According to PET-OMat-S (machine-learned potential), cubic CoCr₄O₈Zn [F-43m, #216] has a shear modulus (Hill average) of 81.15 GPa, a Young's modulus (Hill average) of 210.1 GPa, an elastic constant C11 of 253.1 GPa, an elastic constant C12 of 129.4 GPa, an elastic constant C44 of 97.30 GPa and a Poisson's ratio (Hill average) of 0.295.